Simulation summary

Formula	Symmetry	System	Theory	Remark	Result
Cu2CdSiTeSe3	Cm	bands: hse06, direction: fastest, kelvin: 300, field: 100, length: 50, height: 0.09	ensemble Monte Carlo (on r2SCAN's valleys corrected by HSE06, with an input set by hand)	with an input chosen by hand	electron mobility along the field by Monte Carlo 1300 cm²/(V s)
LaYTe3	Cmcm	-	ensemble Monte Carlo (on r2SCAN's valleys corrected by HSE06)	-	electron mobility along the field by Monte Carlo 120 cm²/(V s); mean velocity of electrons over their first 50 nm at 100 kV/cm 1.06 10⁷ cm/s
MoZnO4	P2/c, monoclinic	bands: hse06, direction: fastest, kelvin: 300, field: 300, length: 50, mass: 1.0	ensemble Monte Carlo (on r2SCAN's valleys corrected by HSE06, with an input set by hand)	with an input chosen by hand	electron mobility along the field by Monte Carlo 16 cm²/(V s)